Simulation summary

Within r2SCAN on HSE06 geometries, iron substituting for gallium neighboring arsenic substituting for nitrogen in alpha-GaN (charge 0, spin 5/2, about C3v symmetry, nucleus: Ga with 4 N at 1.96 to 1.97 Å, 5.62 Å from the atom with the most spin) (remark: the isotropic part lacks core polarization; in a test radical the isotropic part was over 25% off the all-electron value) is found to have a gallium-69 contact hyperfine constant of -3.33 MHz and a dipolar hyperfine coupling T(⁶⁹Ga) (A∥ = A_iso + 2T) of 0.15 MHz. Within r²SCAN, the recoil ejection of SO3 from the surface of monolayer of MoS2, then modified (S replaced by 2 O: 5.7 per nm²) (kick along the outward normal to the group SO3 as a whole with ligands that it shared with its neighbours, which has 1 S-O and 1 O-Mo bonds to the surface and whose S lies 0.71 Å below the highest atom, 1.40 nm² cell at 0 K) is found to have a mean Bader charge on the bonded O neighbors before the kick of -1.20 e. Hafnium substituting for yttrium in C-type Y2O3 (on the Y site with 6 O neighbours at a mean 2.28 Å, net spin 0 μB at charge +1 and 1 μB at charge 0, in a metastable form at charge +1) was studied in HSE (remark: the host also self-traps holes; such energies were too low in their lab check), where its vertical emission energy for radiative hole capture at charge state 0 equals 3.84 eV. Within r2SCAN on HSE06 geometries, nickel substituting for aluminum in wurtzite AlN (charge -2, spin 1/2, about Cs symmetry, nucleus: Ni with 4 N at 2.06 to 2.18 Å, part of the defect and with the most spin) (remark: not checked against measurements) is found to have a nickel-61 quadrupolar coupling constant C_Q of 84.6 MHz. Within r2SCAN ΔSCF on r2SCAN+rVV10 geometries, a Cl atom (bonded to Al) of intact adsorbed AlCl3 on clean monoclinic HfO2(-111) slab (coverage 0.76 per nm²) (remark: its lab check passed, but had no case like this) is found to have a Cl 2p3/2 binding energy (referenced to the vacuum level of the adsorbate-free surface, calibrated to one measured line) of 204.19 eV. Pd on Ti's site in tetragonal SrTiO3 (space group I4/mcm) (charge -2, spin 1, about Ci symmetry, nucleus: Pd with 6 O at 2.12 Å, part of the defect and with the most spin) was studied in r2SCAN on HSE06 geometries (remark: some of the distortion may be the host's own), where its spin-up minus spin-down electron count in the atom's Voronoi cell equals 1.309 electrons. Within RPBE ΔSCF on r2SCAN+rVV10 geometries, an O atom (bonded to C and Ti, and to Cu of the surface; one of 3 alike) of intact adsorbed Ti(OiPr)4 on bare Cu(111) slab (coverage 0.67 per nm²) (remark: not checked against measurements) is found to have a core-level O 1s binding-energy shift (relative to O bonded to C and Ti in gaseous Ti(OiPr)4, after adding the adsorbate-free surface's work function) of 0.03 eV. The etch step (*O)2SiCl2 + HCl(g) + H2O(g) → (*O)SiCl3 + *OH + H2O(g) (HCl breaking the Si-O back bond, with H2O as the proton's relay; once the site has reacted with 1 HCl) on α-cristobalite SiO2(101) with a surface chlorine density of 4.9 nm⁻² (1.63 nm² cell) was studied in transition-state theory on r2SCAN+rVV10 (remark: this method missed its lab check on barriers), where its log10 of the rate constant in s⁻¹ for reaction from the adsorbed state at 25 °C equals -16.2, its log10 of the rate constant in s⁻¹ for reaction from the adsorbed state at 250 °C equals -5.2 and its log10 of the rate constant in s⁻¹ for reaction from the adsorbed state at 600 °C equals 0.5. Within r2SCAN+rVV10, polar orthorhombic (Pca21) Hf0.5Zr0.5O2 with Er on 6.25% of the cation sites and compensating vacancies on 1.56% of the O sites ((001) film at 0% biaxial strain, one quasi-random Hf15Zr15Er2O63 cell, uniform polarization reversal through the tetragonal structure) is found to have a mean anion travel with respect to the cation sublattice of 0.536 Å and an effective charge per anion over the polarisation reversal path of -1.96 e. Within r²SCAN, an O atom (bonded to 2 Ga and 1 Zn; 2.88 Å from the defect) at an O vacancy holding one H (charge +1; as H on metal; the missing O was bonded to 2 Ga and 1 Zn; nearest metals Ga at 1.7 Å, Zn at 2.0 Å, Ga at 2.5 Å, Zn at 2.9 Å and Ga at 3.1 Å) in a-GaZnO (Ga:Zn = 2:1) (remark: such values missed their lab check; a learned potential made the glass; includes a lasting rearrangement of the glass) is found to have an electric quadrupole coupling constant C_Q of the O-17 nucleus of 6.00 MHz and an asymmetry parameter of the nuclear quadrupole interaction of 0.13. Within harmonic transition-state theory on rev-vdW-DF2, the reaction Cu(P(CH3)3)(Cp)* → Cu(Cp)* + P(CH3)3* on Al-terminated θ-CuAl2(001) precovered with 21.9 Cu per nm² (1.83 nm² cell) (remark: this method missed its lab check on clean surfaces' barriers; the layer has a lower arrangement that the search missed; the layer is metastable; may be too fast, as any rise to the separated fragments isn't counted) is found to have a log10 of the probability of reaction per surface impingement from the gas at 300 °C of 0.0. Within HSE06 on r2SCAN geometries, an In atom (bonded to 5 O; to 6 O without the defect; 2.18 Å from the defect) at an O vacancy (charge +2; the missing O was bonded to 1 In and 2 Zn; nearest metals In at 2.2 Å, Zn at 2.3 Å, Zn at 2.5 Å, In at 3.2 Å and In at 3.7 Å) in a-InZnO (In:Zn = 5:1) (remark: such values missed their lab check, which had only other elements; a learned potential made the glass) is found to have a ¹¹⁵In quadrupole coupling C_Q (eQV_zz/h) of 319 MHz. Within harmonic transition-state theory on rev-vdW-DF2, the reaction Al(acac)I2* → AlI2* + acac* on Al-terminated NiAl(100) (acac: acetylacetonate) (remark: this method missed its lab check on barriers; an adsorbate has partly split; a lower path, on which other bonds change too, may exist; only an estimate, as no saddle converged) is found to have a log₁₀(k_−1/s⁻¹), reverse step, per site with θ = 1 for each reacting adsorbate, T = 300 °C of 7.1. A C atom (bonded to 3 H and Ga; C-Ga 2.01 Å; one of 2 alike) of intact adsorbed GaMe3 on bare GaAs(110) (coverage 0.74 per nm²) was studied in r2SCAN on r2SCAN+rVV10 geometries (remark: at best metastable, as a reacted form is lower), where its ground-state Bader charge of C equals -0.42 e, its final-state partial charge on C from Bader analysis, including the charge of the core hole equals -1.25 e and its screening electrons gained by the adsorbate with the core hole (Bader count, which overstates charge transfer) equals 0.23. An O atom (bonded to 1 Ga and 2 Zn; 2.97 Å from the defect) at interstitial H (charge +1; as a hydroxyl; nearest metals Zn at 2.4 Å, Zn at 2.5 Å, Zn at 2.5 Å, Ga at 3.0 Å and Zn at 3.0 Å) in a-GaZnO (Ga:Zn = 1:1) was studied in r²SCAN (remark: not checked against measurements; a learned potential made the glass; without the cell's charged background, about 0.2 eV higher per unit of positive charge; with the core hole its sign may differ), where its initial-state ΔBE(O 1s) vs. the O mean in the defect-free film equals -0.52 eV and its defect-induced initial-state shift in the O 1s binding energy of the same atom equals 0.05 eV. Within HSE06 ΔSCF on r2SCAN geometries, sodium substituting for zinc neighboring sodium substituting for zinc in zincblende ZnS (charge 0, atom: Na with 4 S at 2.60 to 2.73 Å, part of the defect) (remark: such values missed their lab check, which had only other elements) is found to have a Na 1s BE shift referenced to the sodium-on-zinc defect with charge -1 of 1.46 eV. gaseous YBr (name: yttrium monobromide) was studied in binary-encounter-Bethe (BEB) theory on G0W0 levels//ωB97X-D3(BJ) (remark: not checked against measurements), where its maximum total electron ionization cross section σ_max equals 11.1 Å² and its electron ionization (EI) cross-section peak energy equals 48 eV. The band of the umbrella of CH3 bonded to O (mixed with the antisymmetric deformation of CH3 bonded to O; 2 modes per cell) at the reacting site after the step O-H* + SiPh(OMe)3 → O-SiPh(OMe)2* + MeOH on OH-terminated α-Al2O3(0001) with 15.3 bridging OH nm⁻² (1.4 nm² cell) was studied in GGA-PBEsol (remark: such values missed their lab check in r2SCAN+rVV10; the product may have lower forms), where its harmonic vibrational frequency (intensity-weighted average) equals 1406 cm-1. Within harmonic transition-state theory on RPBE//rev-vdW-DF2, the reaction SiH3CH3* → SiH2CH3* + H* on Ni/Si-terminated NiSi(111) precovered with 1.9 Me-amd per nm² (1.54 nm² cell, Me-amd: N,N'-dimethylacetamidinate) (remark: the search may have missed a lower arrangement of the layer; the reactant is unbound in this method, so this means little) is found to have a log10 k_fwd (s⁻¹) at 200 °C of 9.1, a log10 k_fwd (s⁻¹) at 300 °C of 9.5 and a log10 k_fwd (s⁻¹) at 400 °C of 9.7. the reaction (CH3)3CNH2* → CH3C(CH2)(CH3)NH2* + H* on Ir(111) precovered with 1.9 hfac per nm² (1.61 nm² cell, hfac: hexafluoroacetylacetonate) was studied in harmonic transition-state theory on RPBE//rev-vdW-DF2 (remark: any barrier to entering the layer is left out; may be too fast, as any rise to the separated fragments isn't counted), where its log10 of the reactive sticking probability at 300 °C, assuming no blocking by the layer equals -14.2. Within PBEsol at r2SCAN's lattice, S on Si's site in zinc-blende SiGe (space group F-43m) (an ordered alloy, charge 0, Td symmetry, atom: the defect's S, with 4 Ge as neighbours) (remark: the cell may be too small; may depend on the cell's size and k-points) is found to have a largest wavenumber from the one-atom partial Hessian (rest of the lattice frozen) of 188 cm-1. Within harmonic transition-state theory on RPBE//rev-vdW-DF2, the surface reaction SiH2I2* → SiHI2* + H* on silicon-terminated tetragonal MoSi2(112) precovered with 4.0 N(CH3)2/nm² (1.24 nm² cell) (remark: the reactant is unbound in this method, so this means little) is found to have a log10 k_fwd (s⁻¹) at 200 °C of -9.1, a log10 k_fwd (s⁻¹) at 300 °C of -5.5 and a log10 k_fwd (s⁻¹) at 400 °C of -2.9. Within BEEF-vdW on rev-vdW-DF2 geometries, an ordered monolayer of the phosphonic acid C10H6F17O3P (R-PO(OH)2 → RPO3* + H2, R = 1H,1H,2H,2H-perfluorodecyl) on bare Ta(110) (3.72 molecules per nm², 2 per cell) (remark: this kind of calculation missed its lab check; such changes were mostly too negative) is found to have a change in work function after coating (Δφ) of -0.88 eV. Iron substituting for lanthanum in hexagonal La2O3 (space group P-3m1) (charge +3, spin 2, about C1 symmetry, nucleus: O with 1 Fe at 1.70 Å and 3 La at 2.65 to 2.94 Å, 1.7 Å from the atom with the most spin) was studied in HSE (remark: this charge is never the stable one; a lower, rearranged state exists), where its Fermi contact hyperfine coupling a_iso of ¹⁷O equals -9.50 MHz, its A_dip(¹⁷O) (A∥ = A_iso + 2A_dip) equals 9.77 MHz, its ¹⁷O quadrupole coupling constant equals -6.95 MHz, its nuclear quadrupole coupling asymmetry η equals 0.42, its spin-up minus spin-down electron count in the atom's Voronoi cell equals 0.120 electrons and its net s-electron spin within the atom's projector augmented-wave sphere equals 0.005 electrons.